First-principles data

When RhPt₅ [#12] (no spin) is calculated with r²SCAN, the volume per atom is 15.0 Å^3/atom. We ran a learned potential, quasi-harmonic to first order, on a structure that the potential relaxed and DFT didn't on ScNiSi [#62] and found that its coefficient of linear thermal expansion parallel to c at 300 K (machine learning force field) is 8.0 ×10⁻⁶ K⁻¹. When CsLi2(OH)3 [P21/m] is calculated with r²SCAN, the E_form is -1.58 eV/atom. We ran HSE06 on Ba2ZnMoO6 [Fm-3m] and found that its calculated direct band gap is 3.67 eV. We ran r2SCAN+DMFT at 600 K with a fixed double counting, paramagnetic on GdNi4B [P6/mmm] and found that its DMFT bandgap Eg in the PM phase is 0.0 eV, its DMFT quasiparticle mass enhancement m*/mb is 1.26, its Sommerfeld parameter γ per f.u. in dynamical mean-field theory (DMFT) is 5.1 mJ/(mol K²), its largest DMFT instantaneous local moment m_inst along the spin quantisation axis is 1.01 μB and its DMFT long-time local moment along one axis in the paramagnetic state, maximum over sites is 0.07 μB. We ran HSE06 on SrZn₂O₃ [#71] and found that its calculated bandgap is 3.02 eV. We ran r2SCAN+U on a (112̄)-oriented surface of MnGaF₅ [#15] and found that its surface formation energy is 0.43 J/m2. We ran r²SCAN on CrZr₃S₆ [#148] and found that its rigidity modulus is 43 GPa and its Young modulus is 103 GPa. When CaCu2O4 [I41/a] (element: Li) is calculated with r²SCAN, the average binding energy per Li atom in the voids is 2.02 eV, the average Li insertion potential vs. Li metal is 2.02 V, the volume increase of the Li-filled structure relative to the unfilled host is 62.7 %, the number of Li atoms inserted per formula unit is 4 and the E_hull of the Li-filled phase (that phase excluded from the hull) is 146 meV atom⁻¹. When Cs₂MoF₆ [#164] is calculated with r2SCAN+U (remark: the magnetic order is undecided), the net magnetic moment μ is 0.22 Bohr magnetons per atom. When zinc-blende gallium(III) nitride [#216] is calculated with r²SCAN, the mass per unit volume is 6.11 g/cm3, the energy relative to competing phases is 7 meV atom⁻¹ and the atomisation energy per atom is 4.46 eV/atom. Measurements on it find a density of 6.095 g/cm³ (zincblende). Measurements on GaN (wurtzite, P63mc) find a cohesive energy of 4.48 eV per atom. We ran diffusion Monte Carlo on cohesion (with LDA's fixed nodes) on Na₂Mg(SO₄)₂ [#147] and found that its cohesive energy E_coh from diffusion quantum Monte Carlo is 4.46 eV/atom. We ran r²SCAN on a (101̄0)-oriented surface of NaSr₃SbO₆ [#167] and found that its surface formation energy is 1.28 J/m2. When BaO₃ [#113] is calculated with r2SCANh, the volume per atom is 14.4 Å^3/atom. When delafossite YCuO₂ [#166] is calculated with r²SCAN, the bulk modulus B is 126 GPa. We ran r²SCAN on MgFe4Al [F-43m] and found that its mass per unit volume is 5.56 g/cm3, its energy relative to competing phases is 192 meV atom⁻¹, its atomisation energy per atom is 3.93 eV/atom and its total density of states (TDOS) at EF is 0.57 per eV per atom. We ran r2SCAN+rVV10 on Mg2ZnTe3 [Cc] and found that its E_form is -0.85 eV/atom. We ran r²SCAN on a (100)-oriented surface of rock-salt sodium hydride and found that its ionisation energy is 4.41 eV. When Zn₂OSe [#122] is calculated with r²SCAN, the E_rel (α-NaFeO₂ type) is 386 meV atom⁻¹. We ran r²SCAN on D019 Mn3Ga [P63/mmc] and found that its rigidity modulus is 62 GPa and its Young modulus is 149 GPa. We ran derived from the RPA on a second structure type (on r2SCAN's orbitals) on LiI [P63mc] and found that its abs(E_RPA − E_RPA(rock salt)) is 16 meV atom⁻¹. When Ba2GdCu3O6 [P4/mmm] is calculated with r2SCAN+U, the mass per unit volume is 6.70 g/cm3 and the energy relative to competing phases is -14 meV atom⁻¹. We ran r²SCAN on a (110)-oriented surface of Nowotny–Juza lithium zinc phosphide and found that its ionisation energy is 5.03 eV. We ran r²SCAN on the (31-1) surface of HfZrC [C2/m] and found that its workfunction is 3.62 eV. We ran r2SCAN+rVV10 on scheelite-type calcium selenate and found that its bulk modulus B is 94 GPa. We ran r²SCAN on the (110) surface of CaF2 [Fm-3m] and found that its surface formation energy is 0.66 J/m2. In experiments on CaF2 (Fm-3m), the surface energy is 0.45 J/m² (298 K). When a (113)-oriented surface of GdCoGa₅ [#123] is calculated with r²SCAN, the surface formation energy is 1.26 J/m2. We ran HSE06 on SbHPOBr₃F₆ [#62] and found that its calculated bandgap is 5.08 eV. We ran r²SCAN on Li₂HgGeSe₂S₂ [#5] and found that its mass per unit volume is 4.62 g/cm3, its energy relative to competing phases is 7 meV atom⁻¹ and its atomisation energy per atom is 3.11 eV/atom. We ran r²SCAN on a (101̄3)-oriented surface of Mn₂Co₃Al [#164] and found that its surface formation energy is 2.51 J/m2. When SrCuBi [#194] is calculated with r²SCAN, the E_form is -0.64 eV/atom. When CuScS2 [P3m1] is calculated with the RPA on formation and cohesion (on r2SCAN's orbitals), the RPA atomization energy per atom is 4.64 eV/atom and the RPA formation energy is -1.48 eV/atom.